DFT results

LAK gives hexagonal BaLi9Co2 intermetallic in #191 a density of states within about 0.4 eV of the Fermi level of 0.385 states/eV per atom, a spin polarisation near the Fermi level of -39.85 % and a largest spin moment on one atom of 1.995 μB.
DFT (PBEsol) predicts that GeSi2N4 in Pm (-1.5% biaxial strain in the (100) plane) has a theoretical band gap of 3.60 eV.
PBEsol+D3(BJ) predicts that Cd3ZnSe4 in Pm (remark: doubtful: it includes the strain energy of another functional's geometry) has a formation energy of -0.48 eV per atom.
DFT (PBEsol) gives rhombohedral BiRuFe2O6 (bismuth ruthenium iron oxide) in #146 a volume of 11.4 Å³ per atom.
HSE06@PBE gives tetragonal GaAl2As3 (gallium aluminum arsenide) in #119 (uniaxial strain ∥ [001]: -1%) a theoretical smallest direct gap of 1.955 eV.
GFN1-xTB (tight binding) predicts that tetragonal TaSi5Ge6 in #115 has a density of states within about 0.4 eV of the Fermi level of 0.599 states/eV per atom.
PET-OMat-S (machine-learned potential) gives CoB in Cmcm (-1.2% uniaxial strain along [100]) an energy relative to the unstrained cell of 0.807 meV/atom and a uniaxial stress, positive in tension of -2.727 GPa.
DFT (PBE) gives monoclinic V3Mn3Pb2 intermetallic in #6 (remark: doubtful) a density of states within about 0.2 eV of the Fermi level of 0.786 states/eV per atom, a spin polarisation near the Fermi level of 16.44 % and a largest spin moment on one atom of 2.156 μB.